[DFT-PBEsol] single Cr adatom at a square-microfacet (A-type) step on the Rh(111) surface (remark: the same calculation in r2SCAN+rVV10 missed its lab check on barriers): terrace migration energy for hopping, upper terrace = 0.191 eV, diffusion barrier for hopping along the lower step edge = 0.550 eV, downhill hopping barrier across the step, from the upper edge = 0.563 eV, additional step-edge barrier for hopping down, taken as descent saddle energy minus terrace saddle energy = 0.538 eV, activation energy for step descent via the exchange mechanism, starting at the upper edge = 0.348 eV, excess energy of the exchange-descent transition state over the terrace-diffusion transition state = 0.323 eV
[RPBE] isolated Ta atom adsorbed at the B-type ledge of Ir(111) (triangular microfacet geometry) (remark: the same calculation in r2SCAN+rVV10 missed its lab check on barriers): terrace migration energy for hopping, upper terrace = 0.537 eV, diffusion barrier for hopping along the lower step edge = 0.780 eV, downhill hopping barrier across the step, from the upper edge = 0.942 eV, additional step-edge barrier for hopping down, taken as descent saddle energy minus terrace saddle energy = 0.507 eV, activation energy for step descent via the exchange mechanism, starting at the upper edge = 0.426 eV, excess energy of the exchange-descent transition state over the terrace-diffusion transition state = -0.009 eV
[r2SCAN+rVV10] single Mn adatom at a square-microfacet (A-type) step on the Ru(0001) surface (remark: this method missed its lab check on barriers; the slab's magnetism may be an artefact): terrace migration energy for hopping, upper terrace = 0.129 eV, diffusion barrier for hopping along the lower step edge = 0.475 eV, downhill hopping barrier across the step, from the upper edge = 0.420 eV, additional step-edge barrier for hopping down, taken as descent saddle energy minus terrace saddle energy = 0.520 eV
[RPBE] single Ag adatom at a square-microfacet (A-type) step on the Cu(111) surface (remark: the same calculation in r2SCAN+rVV10 missed its lab check on barriers): terrace migration energy for hopping, upper terrace = 0.041 eV, diffusion barrier for hopping along the lower step edge = 0.168 eV, downhill hopping barrier across the step, from the upper edge = 0.394 eV, additional step-edge barrier for hopping down, taken as descent saddle energy minus terrace saddle energy = 0.339 eV, activation energy for step descent via the exchange mechanism, starting at the upper edge = 0.513 eV, excess energy of the exchange-descent transition state over the terrace-diffusion transition state = 0.459 eV
[DFT-PBEsol] single Rh adatom at a square-microfacet (A-type) step on the Hf(0001) surface (remark: the same calculation in r2SCAN+rVV10 missed its lab check on barriers): terrace migration energy for hopping, upper terrace = 0.430 eV, diffusion barrier for hopping along the lower step edge = 0.742 eV, downhill hopping barrier across the step, from the upper edge = 0.840 eV, additional step-edge barrier for hopping down, taken as descent saddle energy minus terrace saddle energy = 0.382 eV, activation energy for step descent via the exchange mechanism, starting at the upper edge = 0.697 eV, excess energy of the exchange-descent transition state over the terrace-diffusion transition state = 0.239 eV